Calculated properties

Within r2SCAN, 4H-SiC (space group P63mc, no. 186) is found to have a total-energy difference E − E_R3m of -0.05 meV per atom.